Computed values

Task: estimate the HSE06 result for B on Si's site next to P on Si's site in α-quartz SiO2 (space group P3221) (charge -1, spin 1/2, about C1 symmetry, nucleus: O with 1 B at 1.49 Å and 1 P at 1.60 Å, 1.6 Å from the atom with the most spin) (remark: this charge is never the stable one).
Answer: integrated p spin density inside the atomic PAW sphere 0.156 electrons

Task: estimate the HSE06 result for Mg on In's site next to a vacancy of In in bixbyite In2O3 (space group Ia-3) (charge 0, spin 1, on the In site with 6 O at a mean 2.18 Å and the In site with 6 O at a mean 2.19 Å, about C1 symmetry, nucleus: O with 3 In at 2.07 to 2.15 Å, 2.82 Å from the atom with the most spin).
Answer: integrated p spin density inside the atomic PAW sphere 0.025 electrons

Task: estimate the HSE06 result for a vacancy of N next to interstitial H in Si2N2O (space group Cmc21) (charge +1, spin 1/2, about C1 symmetry, nucleus: O with 2 Si at 1.59 to 1.64 Å, 4.62 Å from the atom with the most spin) (remark: this charge is never the stable one).
Answer: integrated p spin density inside the atomic PAW sphere 0.026 electrons

Q: What does HSE06 give for substitutional Mg on the Hf site complexed with an O vacancy (Mg_Hf–V_O) in monoclinic hafnium oxide (charge +1, spin 1/2, on the O site with 3 Hf at a mean 2.08 Å, about C1 symmetry, nucleus: O with 1 Mg at 2.18 Å and 2 Hf at 2.18 to 2.28 Å, with the most spin) (remark: this charge is never the stable one)?
A: The integrated p spin density inside the atomic PAW sphere is 0.666 electrons.

Q: What does HSE06 give for substitutional Fe on the Al site (Fe_Al) in α-alumina (space group No. 167) (charge -1, spin 2, about C1 symmetry, nucleus: O with 3 Al at 1.82 to 1.94 Å and 1 Fe at 1.95 Å, 1.95 Å from the atom with the most spin)?
A: The integrated p spin density inside the atomic PAW sphere is 0.044 electrons.

Task: estimate the HSE06 result for C on O's site in monoclinic ZrO2 (space group P21/c) (charge +2, spin 1, on the O site with 3 Zr at a mean 2.09 Å, about C1 symmetry, nucleus: O with 4 Zr at 2.15 to 2.28 Å, 2.67 Å from the atom with the most spin) (remark: this charge is never the stable one; the ground state is unsure).
Answer: integrated p spin density inside the atomic PAW sphere 0.024 electrons

Task: estimate the HSE06 result for substitutional Ge on the Ga site complexed with a Ga vacancy (Ge_Ga–V_Ga) in wurtzite gallium nitride (charge +1, spin 3/2, about C1 symmetry, nucleus: N with 3 Ga at 1.93 to 1.94 Å, with the most spin) (remark: the ground state is unsure).
Answer: integrated p spin density inside the atomic PAW sphere 0.548 electrons

Q: What does HSE06 give for substitutional C on the N site (C_N) in w-aluminum nitride (charge 0, spin 1/2, about Cs symmetry, nucleus: N with 4 Al at 1.89 to 1.92 Å, 3.01 Å from the atom with the most spin, mean of 2 alike)?
A: The integrated p spin density inside the atomic PAW sphere is 0.035 electrons.

Task: estimate the HSE06 result for substitutional Al on the Ga site complexed with a Zn vacancy (Al_Ga–V_Zn) in IGZO (space group No. 10) (Ga and Zn ordered in rows, charge -1, spin 1/2, about C1 symmetry, nucleus: O with 3 In at 2.09 to 2.10 Å, 3.07 Å from the atom with the most spin) (remark: this charge is never the stable one).
Answer: integrated p spin density inside the atomic PAW sphere 0.030 electrons

Task: estimate the HSE06 result for Al on Si's site next to interstitial O in beta-Si3N4 (space group P63/m) (charge +1, spin 1, about C1 symmetry, nucleus: N with 3 Si at 1.74 to 1.76 Å, 2.8 Å from the atom with the most spin).
Answer: integrated p spin density inside the atomic PAW sphere 0.104 electrons

Task: estimate the HSE06 result for substitutional N on the O site (N_O) in HZO (space group No. 7) (polar orthorhombic phase, Hf and Zr in alternate (001) planes, charge 0, spin 1/2, on the O site with 2 Hf and 1 Zr at a mean 2.11 Å, about C1 symmetry, nucleus: N with 2 Hf at 2.10 to 2.18 Å and 1 Zr at 2.20 Å, part of the defect and with the most spin) (remark: this charge is never the stable one).
Answer: integrated p spin density inside the atomic PAW sphere 0.521 electrons

Task: estimate the HSE06 result for a vacancy of O next to a vacancy of Ti in rutile TiO2 (space group P42/mnm) (charge -1, spin 1/2, about C1 symmetry, nucleus: O with 3 Ti at 1.93 to 2.00 Å, 2.65 Å from the atom with the most spin) (remark: this charge is never the stable one).
Answer: integrated p spin density inside the atomic PAW sphere 0.017 electrons

Task: estimate the HSE06 result for interstitial N (N_i) in wurtzite zinc oxide (space group No. 186) (charge +2, spin 1/2, about Cs symmetry, nucleus: O with 1 N at 1.36 Å and 1 Zn at 2.04 Å, 1.36 Å from the atom with the most spin) (remark: this charge is never the stable one).
Answer: integrated p spin density inside the atomic PAW sphere 0.099 electrons

Task: estimate the HSE06 result for a B vacancy complexed with a N vacancy (V_B–V_N) in c-boron nitride (charge +1, spin 1/2, about Cs symmetry, nucleus: N with 3 B at 1.47 to 1.50 Å, 2.74 Å from the atom with the most spin, mean of 2 alike).
Answer: integrated p spin density inside the atomic PAW sphere 0.068 electrons

Q: What does HSE06 give for an O interstitial (O_i) in cubic yttrium oxide (charge +1, spin 1/2, about C1 symmetry, nucleus: O with 1 O at 1.32 Å and 3 Y at 2.29 to 2.97 Å, part of the defect and with the most spin)?
A: The integrated p spin density inside the atomic PAW sphere is 0.446 electrons.

Task: estimate the HSE06 result for substitutional N on the O site complexed with a Ga vacancy (N_O–V_Ga) in monoclinic gallium oxide (charge -1, spin 1/2, on the Ga site with 4 O at a mean 1.84 Å and the O site with 3 Ga at a mean 1.87 Å, about C1 symmetry, nucleus: O with 3 Ga at 1.89 to 1.94 Å, 2.62 Å from the atom with the most spin) (remark: this charge is never the stable one).
Answer: integrated p spin density inside the atomic PAW sphere 0.019 electrons